Calculated properties

When the reaction Hf(HCOO)* + 3 F* → Hf vacancy + HfF3(HCOO)(g) at a top Hf atom (originally bonded to 6 F) on (100) surface of HfF$_{4}$ (lateral cell area of 1.52 nm²) is calculated with r2SCAN+rVV10 (remark: not checked against measurements), the desorption energy of the etch product is 4.35 eV.
We ran ωB97M-V//r2SCAN+rVV10 on the reaction In(NMe2)3* → In vacancy + In(NMe2)3(g) at a top In atom (originally bonded to 6 F) on (01$\bar{1}$2) surface of InF$_{3}$ (lateral cell area of 1.17 nm²) (remark: not checked against measurements; a state may be metastable) and found that its desorption energy of the etch product is 4.72 eV.
We ran RPBE//r2SCAN+rVV10 on the reaction GaCl* + 2 F* → Ga vacancy + GaF2Cl(g) at a top Ga atom (originally bonded to 5 F) on five-coordinate site of GaF$_{3}$(01$\bar{1}$2) (lateral cell area of 2.01 nm²) (remark: not checked against measurements; a state may be metastable) and found that its desorption energy of the etch product is 1.72 eV.
We ran HSE06-D3(BJ)//r2SCAN+rVV10 on the reaction ScBr* + 2 F* → Sc vacancy + ScF2Br(g) at a top Sc atom (originally bonded to 5 F) on five-coordinate site of ScF$_{3}$(100) (lateral cell area of 1.62 nm²) (remark: not checked against measurements; the vacancy's form may be peculiar to r2SCAN+rVV10) and found that its desorption energy of the etch product is 5.91 eV.
When the reaction AlCl3* → Al vacancy + AlCl3(g) at a top Al atom (originally bonded to 2 O and 2 F) on amorphous Al$_{2}$O$_{3}$ with 7.2×10¹⁴ F atoms/cm² (lateral cell area of 1.11 nm²) is calculated with RPBE//r2SCAN+rVV10 (remark: not checked against measurements; a state may be metastable; one patch of a glass that a learned potential made; the surface is metastable, as it has a lower form), the desorption energy of the etch product is 0.66 eV.
We ran rev-vdW-DF2//r2SCAN+rVV10 on the reaction AlCl3* → Al vacancy + AlCl3(g) at a top Al atom (originally bonded to 5 F) on α-AlF$_{3}$(01$\bar{1}$2) at its fivefold-coordinated site (lateral cell area of 1.92 nm²) (remark: not checked against measurements; a state may be metastable) and found that its desorption energy of the etch product is 2.58 eV.
We ran rev-vdW-DF2//r2SCAN+rVV10 on the reaction Hf(NH3)2* + 4 F* → HfF4(NH3)2(g) at the added Hf atom (originally bonded to 6 F) on HfF$_{4}$(100) with one added HfF$_{4}$ unit (lateral cell area of 1.52 nm²) (remark: not checked against measurements) and found that its desorption energy of the etch product is 2.53 eV.
When the reaction Zn(HCOO)* + F* → Zn vacancy + ZnF(HCOO)(g) at a top Zn atom (originally bonded to 5 F) on ZnF2(110) (1.65 nm² cell) is calculated with r2SCAN+rVV10 (remark: not checked against measurements), the desorption energy of the etch product is 4.47 eV.
We ran ωB97M-V//r2SCAN+rVV10 on the reaction Zn(OiPr)2* → Zn vacancy + Zn(OiPr)2(g) at a top Zn atom (originally bonded to 4 F and 1 O) on surface-fluorinated wurtzite ZnO(10$\bar{1}$0), θ(F) = 11.9 nm⁻² (lateral cell area of 1.34 nm²) (remark: not checked against measurements; the surface is metastable, as it has a lower form) and found that its desorption energy of the etch product is 3.71 eV.
We ran ωB97M-V//r2SCAN+rVV10 on the reaction Hf(hfac)2* + 2 F* → Hf vacancy + HfF2(hfac)2(g) at a top Hf atom (originally bonded to 6 F) on HfOF$_{2}$ in amorphous form (lateral cell area of 1.39 nm²) (remark: not checked against measurements; a state may be metastable; crowded by its periodic images; one site of one small amorphous model) and found that its desorption energy of the etch product is 3.17 eV.
When the reaction Cu(dmae)2* → Cu vacancy + Cu(dmae)2(g) (dmae = 2-dimethylaminoethoxide) at a top Cu atom (originally bonded to 4 Cl) on (001) surface of CuCl$_{2}$ (lateral cell area of 1.67 nm²) is calculated with HSE06-D3(BJ)//r2SCAN+rVV10 (remark: not checked against measurements; a ligand is more a radical than an anion; a lower magnetic state may exist; a state may be metastable; its electronic state is in doubt), the desorption energy of the etch product is 2.61 eV.
When the reaction Zr(NH2)3* + F* → Zr vacancy + ZrF(NH2)3(g) at a top Zr atom (originally bonded to 6 F) on (100) face of β-ZrF$_{4}$ (lateral cell area of 1.54 nm²) is calculated with rev-vdW-DF2//r2SCAN+rVV10 (remark: not checked against measurements; a state may be metastable), the desorption energy of the etch product is 3.59 eV.
When the reaction Mg(THF)* + 2 Cl* → Mg vacancy + MgCl2(THF)(g) at a top Mg atom (originally bonded to 5 Cl) on MgCl2(10-14) (1.56 nm² cell) is calculated with HSE06-D3(BJ)//r2SCAN+rVV10 (remark: not checked against measurements), the desorption energy of the etch product is 3.31 eV.
We ran rev-vdW-DF2//r2SCAN+rVV10 on the reaction Ni(PMe3)2* + 2 Cl* → NiCl2(PMe3)2(g) at the added Ni atom (originally bonded to 4 Cl) on NiCl$_{2}$(10$\bar{1}$4) with one added NiCl$_{2}$ unit (lateral cell area of 1.44 nm²) (remark: not checked against measurements; another spin state is close in energy) and found that its desorption energy of the etch product is 1.62 eV.
We ran RPBE//r2SCAN+rVV10 on the reaction Ga(TMEDA)* + 3 F* → Ga vacancy + GaF3(TMEDA)(g) (TMEDA = tetramethylethylenediamine) at a top Ga atom (originally bonded to 3 F and 2 O) on (010) surface of fluorinated β-Ga$_{2}$O$_{3}$, 11.6 F atoms/nm² (lateral cell area of 1.37 nm²) (remark: not checked against measurements; the surface is metastable, as it has a lower form) and found that its desorption energy of the etch product is 1.17 eV.
We ran ωB97M-V//r2SCAN+rVV10 on the reaction Hf(PMe3)* + 4 F* → Hf vacancy + HfF4(PMe3)(g) at a top Hf atom (originally bonded to 5 F and 1 O) on amorphous HfO$_{2}$ with 6.7×10¹⁴ F atoms/cm² (lateral cell area of 1.19 nm²) (remark: not checked against measurements; a state may be metastable; one patch of a glass that a learned potential made; the surface is metastable, as it has a lower form) and found that its desorption energy of the etch product is 4.93 eV.